Calculated properties

Within r²SCAN, tetragonal TlHg$_{5}$K$_{9}$Te$_{5}$ (I$\bar{4}$) is found to have an average volume per atom of 35.4 Å³ per atom.

Within r²SCAN, cubic Pb$_{7}$Ir$_{3}$ (Im$\bar{3}$m) (treated as non-magnetic) is found to have a ρ of 14.07 g/cm3, a cohesive energy (E$_{coh}$) of 4.03 eV atom⁻¹ and a density of states at the Fermi level of 0.474 per eV per atom.

monoclinic Hg$_{13}$Se$_{2}$ (C2/m) was studied in a learned potential, on slabs that it relaxed and DFT didn't, where its area-weighted surface energy of the Wulff shape (MLIP-relaxed slabs, no DFT relaxation) equals 0.30 J/m2, its percentage area of the dominant form in the equilibrium habit, from slabs optimised with a machine-learned interatomic potential and not DFT equals 38 %, its flatness of the Wulff polyhedron based on surface slabs relaxed only with a machine-learned force field equals 1.64, its elongation of the Wulff construction from slabs optimized with a machine learning interatomic potential but not with DFT equals 1.07 and its sphericity of the equilibrium crystal shape from slabs relaxed with a machine-learning potential rather than DFT equals 0.85.

SrMo2(PO4)3 (P-1) was studied in r²SCAN+U, where its formation energy equals -2.56 eV atom⁻¹.